Calculated properties

formula & system & method & remark & result \\
\hline
amorphous oxide with a metal composition of In:Ga:Zn = 2:1:3 & O atom (neighbours Zn at 1.94 Å (which has 5 O), Zn at 1.94 Å (4 O), In at 2.15 Å (6 O), In at 2.28 Å (5 O)), pristine structure from quench run 4, 1 eV line broadening, absolute energy scale set by the measured peak of ZnO & LAK with a full core hole on r2SCAN geometries & not checked against measurements; a learned potential made the glass & O K-edge XAS peak cross-section (1st of 2 peaks) 0.76 Mb; σ_peak (O K-edge, 2nd of 2 peaks) 0.87 Mb \\
amorphous oxide with a metal composition of In:Ga:Zn = 1:3:6 & O atom (neighbours Zn at 1.95 Å (which has 4 O), Zn at 1.96 Å (4 O), Zn at 2.01 Å (4 O), Zn at 2.11 Å (4 O); 2.0 Å from the defect) at an O vacancy (charge +2; the missing O was bonded to 1 Ga and 3 Zn; nearest metals Zn at 2.0 Å, Zn at 2.1 Å, Zn at 2.1 Å, Ga at 2.5 Å and Zn at 3.2 Å), broadened by 1 eV, energy scale aligned to the experimental peak of ZnO & r2SCAN with a full core hole & not checked against measurements; a learned potential made the glass & O K-edge XAS peak cross-section (1st of 4 peaks) 1.21 Mb; σ_peak (O K-edge, 2nd of 4 peaks) 0.80 Mb; σ_peak (O K-edge XAS, peak 3 of 4) 0.57 Mb; cross section at the 4th of 4 maxima in the O K-edge XANES 0.46 Mb \\
Ga-Zn-O in the amorphous phase (Ga:Zn at. ratio 5:1) & O atom (of a hydroxyl; neighbours Zn at 1.98 Å (which has 5 O), Ga at 2.11 Å (5 O), Ga at 2.18 Å (5 O); H at 0.969 Å; 0.97 Å from the defect) at interstitial H (charge +1; as a hydroxyl; nearest metals Ga at 2.4 Å, Zn at 2.4 Å, Ga at 2.6 Å, Ga at 3.1 Å and Ga at 3.2 Å), broadened by 1 eV, energy scale aligned to the experimental peak of ZnO & r2SCAN with half a core hole & not checked against measurements; a learned potential made the glass & O K-edge XAS peak cross-section (1st of 2 peaks) 1.30 Mb; σ_peak (O K-edge, 2nd of 2 peaks) 1.06 Mb \\
Ga-Zn-O in the amorphous phase (Ga:Zn at. ratio 1:1) & O atom (of a hydroxyl; neighbours Zn at 1.95 Å (which has 4 O), Zn at 1.95 Å (4 O), Zn at 2.35 Å (4 O); H at 0.970 Å; 0.97 Å from the defect) at interstitial H (charge +1; as a hydroxyl; nearest metals Zn at 2.3 Å, Zn at 2.4 Å, Zn at 2.5 Å, Zn at 2.8 Å and Zn at 3.2 Å), broadened by 1 eV, energy scale aligned to the experimental peak of ZnO & r2SCAN with a full core hole & not checked against measurements; a learned potential made the glass & O K-edge XAS peak cross-section (1st of 2 peaks) 1.53 Mb; σ_peak (O K-edge, 2nd of 2 peaks) 0.50 Mb \\
amorphous In-Zn oxide (In:Zn = 5:1) & O atom (neighbours In at 2.16 Å (which has 6 O), In at 2.16 Å (6 O), In at 2.18 Å (6 O)), defect-free, quenched sample 5, 1 eV broadening, energy scale calibrated to ZnO's measured peak & r2SCAN with a full core hole & not checked against measurements; a learned potential made the glass & O K-edge XAS peak cross-section (1st of 2 peaks) 0.95 Mb; σ_peak (O K-edge, 2nd of 2 peaks) 0.73 Mb \\
low-density amorphous InGaZnO4 (5.53 g/cm³) & O atom (neighbours Ga at 1.86 Å (which has 4 O), Zn at 1.86 Å (4 O), Ga at 1.90 Å (4 O)), pristine structure from quench run 6, 1 eV line broadening, absolute energy scale set by the measured peak of ZnO & LAK with a full core hole on r2SCAN geometries & not checked against measurements; a learned potential made the glass & O K-edge XAS peak cross-section (1st of 3 peaks) 0.84 Mb; σ_peak (O K-edge, 2nd of 3 peaks) 1.22 Mb; σ_peak (O K-edge XAS, peak 3 of 3) 0.37 Mb \\
amorphous In-Ga-Zn oxide (In:Ga:Zn = 2:3:1) & O atom (neighbours Zn at 1.98 Å (which has 5 O), In at 2.14 Å (6 O), In at 2.22 Å (4 O), In at 2.35 Å (6 O); 3.53 Å from the defect) at an O vacancy (charge 0; the missing O was bonded to 1 In, 1 Ga and 1 Zn; nearest metals In at 1.8 Å, Ga at 2.0 Å, Zn at 2.2 Å, In at 3.3 Å and In at 3.5 Å), 1 eV broadening, energy scale calibrated to ZnO's measured peak & r2SCAN with half a core hole & not checked against measurements; a learned potential made the glass; includes a lasting rearrangement of the glass & O K-edge XAS peak cross-section (1st of 3 peaks) 1.19 Mb; σ_peak (O K-edge, 2nd of 3 peaks) 0.83 Mb; σ_peak (O K-edge XAS, peak 3 of 3) 0.45 Mb \\
In-Ga-O in the amorphous phase (In:Ga at. ratio 2:1) & O atom (of a hydroxyl; neighbours In at 2.26 Å (which has 6 O), In at 2.32 Å (6 O); H at 0.973 Å; 0.97 Å from the defect) at interstitial H (charge +1; as a hydroxyl; nearest metals In at 2.5 Å, Ga at 2.6 Å, In at 2.6 Å, Ga at 2.8 Å and In at 2.8 Å), broadened by 1 eV, energy scale aligned to the experimental peak of ZnO & r2SCAN with half a core hole & not checked against measurements; a learned potential made the glass & O K-edge XAS peak cross-section (1st of 2 peaks) 0.97 Mb; σ_peak (O K-edge, 2nd of 2 peaks) 1.20 Mb \\
amorphous oxide with a metal composition of In:Ga:Zn = 1:4:1 & O atom (of a hydroxyl; neighbours Ga at 1.93 Å (which has 4 O), In at 2.21 Å (5 O); H at 0.974 Å; 0.97 Å from the defect) at interstitial H (charge +1; as a hydroxyl; nearest metals Ga at 2.4 Å, Ga at 2.6 Å, In at 2.6 Å, Zn at 2.8 Å and In at 3.3 Å), broadened by 1 eV, energy scale aligned to the experimental peak of ZnO & LAK with a full core hole on r2SCAN geometries & not checked against measurements; a learned potential made the glass; includes a lasting rearrangement of the glass & σ_peak of the O K-edge absorption (single peak) 1.45 Mb \\
In-Ga-O in the amorphous phase (In:Ga at. ratio 1:1) & O atom (neighbours Ga at 1.88 Å (which has 4 O), In at 2.05 Å (4 O), In at 2.13 Å (5 O)), pristine structure from quench run 7, 1 eV line broadening, absolute energy scale set by the measured peak of ZnO & r2SCAN with a full core hole & not checked against measurements; a learned potential made the glass & O K-edge XAS peak cross-section (1st of 2 peaks) 1.28 Mb; σ_peak (O K-edge, 2nd of 2 peaks) 0.78 Mb \\
amorphous Ga-Zn oxide (Ga:Zn = 1:5) & O atom (neighbours Ga at 1.87 Å (which has 4 O), Zn at 1.96 Å (4 O), Zn at 2.02 Å (3 O), Zn at 2.26 Å (4 O); 2.62 Å from the defect) at an O vacancy (charge 0; the missing O was bonded to 1 Ga and 2 Zn; nearest metals Ga at 1.5 Å, Zn at 1.5 Å, Zn at 1.8 Å, Ga at 3.1 Å and Zn at 3.2 Å), 1 eV broadening, energy scale calibrated to ZnO's measured peak & LAK with a full core hole on r2SCAN geometries & not checked against measurements; a learned potential made the glass & O K-edge XAS peak cross-section (1st of 2 peaks) 1.06 Mb; σ_peak (O K-edge, 2nd of 2 peaks) 0.50 Mb \\
In-Zn-O in the amorphous phase (In:Zn at. ratio 2:1) & O atom (neighbours In at 2.09 Å (which has 5 O), In at 2.10 Å (5 O), Zn at 2.11 Å (5 O), In at 2.20 Å (5 O)), pristine structure from quench run 3, 1 eV line broadening, absolute energy scale set by the measured peak of ZnO & LAK with a full core hole on r2SCAN geometries & not checked against measurements; a learned potential made the glass & O K-edge XAS peak cross-section (1st of 3 peaks) 0.88 Mb; σ_peak (O K-edge, 2nd of 3 peaks) 1.10 Mb; σ_peak (O K-edge XAS, peak 3 of 3) 0.40 Mb \\
amorphous In-Ga-Zn oxide (In:Ga:Zn = 1:1:2) & O atom (neighbours Zn at 1.98 Å (which has 4 O), Zn at 1.99 Å (4 O), In at 2.18 Å (6 O), In at 2.18 Å (6 O)), defect-free, quenched sample 8, 1 eV broadening, energy scale calibrated to ZnO's measured peak & LAK with a full core hole on r2SCAN geometries & not checked against measurements; a learned potential made the glass & O K-edge XAS peak cross-section (1st of 2 peaks) 1.00 Mb; σ_peak (O K-edge, 2nd of 2 peaks) 0.79 Mb \\
In-Ga-O in the amorphous phase (In:Ga at. ratio 1:5) & O atom (of a hydroxyl; neighbours Ga at 1.89 Å (which has 4 O), Ga at 1.90 Å (4 O); H at 1.018 Å; 1.02 Å from the defect) at interstitial H (charge +1; as a hydroxyl; nearest metals Ga at 2.3 Å, Ga at 2.5 Å, Ga at 2.6 Å, Ga at 3.0 Å and Ga at 3.2 Å), broadened by 1 eV, energy scale aligned to the experimental peak of ZnO & r2SCAN with a full core hole & not checked against measurements; a learned potential made the glass & σ_peak of the O K-edge absorption (single peak) 1.85 Mb \\
amorphous In-Ga-Zn oxide (In:Ga:Zn = 1:2:1) & O atom (of a hydroxyl; neighbours Ga at 2.03 Å (which has 5 O), Zn at 2.04 Å (4 O), In at 2.16 Å (6 O); H at 0.994 Å; 0.99 Å from the defect) at interstitial H (charge +1; as a hydroxyl; nearest metals Zn at 2.4 Å, Ga at 2.5 Å, In at 2.7 Å, Zn at 2.8 Å and Zn at 2.9 Å), 1 eV broadening, energy scale calibrated to ZnO's measured peak & LAK with a full core hole on r2SCAN geometries & not checked against measurements; a learned potential made the glass & O K-edge XAS peak cross-section (1st of 3 peaks) 1.18 Mb; σ_peak (O K-edge, 2nd of 3 peaks) 1.31 Mb; σ_peak (O K-edge XAS, peak 3 of 3) 1.01 Mb \\
amorphous In-Ga-Zn oxide (In:Ga:Zn = 2:2:1) & O atom (neighbours Ga at 1.91 Å (which has 5 O), Zn at 2.08 Å (4 O), In at 2.16 Å (6 O), In at 2.17 Å (6 O)), defect-free, quenched sample 7, 1 eV broadening, energy scale calibrated to ZnO's measured peak & LAK with a full core hole on r2SCAN geometries & not checked against measurements; a learned potential made the glass & O K-edge XAS peak cross-section (1st of 3 peaks) 1.22 Mb; σ_peak (O K-edge, 2nd of 3 peaks) 0.74 Mb; σ_peak (O K-edge XAS, peak 3 of 3) 0.82 Mb \\
In-Ga-O in the amorphous phase (In:Ga at. ratio 1:2) & O atom (neighbours Ga at 1.87 Å (which has 5 O), In at 2.10 Å (5 O), In at 2.17 Å (6 O), In at 2.47 Å (6 O)), pristine structure from quench run 5, 1 eV line broadening, absolute energy scale set by the measured peak of ZnO & LAK with a full core hole on r2SCAN geometries & not checked against measurements; a learned potential made the glass & O K-edge XAS peak cross-section (1st of 3 peaks) 1.16 Mb; σ_peak (O K-edge, 2nd of 3 peaks) 0.67 Mb; σ_peak (O K-edge XAS, peak 3 of 3) 0.47 Mb \\
amorphous oxide with a metal composition of In:Ga:Zn = 3:1:2 & O atom (neighbours Ga at 1.90 Å (which has 5 O), Zn at 1.99 Å (4 O), Zn at 2.08 Å (5 O), In at 2.48 Å (6 O)), pristine structure from quench run 5, 1 eV line broadening, absolute energy scale set by the measured peak of ZnO & r2SCAN with a full core hole & not checked against measurements; a learned potential made the glass & O K-edge XAS peak cross-section (1st of 2 peaks) 1.27 Mb; σ_peak (O K-edge, 2nd of 2 peaks) 0.75 Mb \\
Ga-Zn-O in the amorphous phase (Ga:Zn at. ratio 1:2) & O atom (neighbours Zn at 1.95 Å (which has 3 O), Zn at 1.99 Å (4 O), Ga at 2.06 Å (5 O), Zn at 2.11 Å (5 O); 2.63 Å from the defect) at an O vacancy (charge +2; the missing O was bonded to 4 Zn; nearest metals Zn at 2.2 Å, Zn at 2.6 Å, Zn at 2.8 Å, Ga at 3.1 Å and Zn at 3.3 Å), broadened by 1 eV, energy scale aligned to the experimental peak of ZnO & r2SCAN with half a core hole & not checked against measurements; a learned potential made the glass; includes a lasting rearrangement of the glass & O K-edge XAS peak cross-section (1st of 3 peaks) 1.26 Mb; σ_peak (O K-edge, 2nd of 3 peaks) 0.83 Mb; σ_peak (O K-edge XAS, peak 3 of 3) 0.56 Mb \\